DFT results

r²SCAN+rVV10 gives a sheet of CaBi2O4 (R-3m) (2 layers) a conduction-band effective mass of 1.00 m_0.